Simulation summary

compound, space group, system, method, theoretical band gap Eg [eV]
IrPt, R-3m, "(10-11)-oriented surface, 9.5 Å thin film", DFT (PBEsol), 0.00
Cs2PbCl6 (caesium hexachloroplumbate(IV)), P-3m1, -, DFT (PBEsol), 1.34